First-principles data

r2SCAN meta-GGA predicts that Al4GeO8 in #216 has a V/N of 9.6 Å^3/atom.
r2SCAN+rVV10 predicts that Cd2Al4Cr3Te12 in C2/m has a V/N of 30.5 Å^3/atom.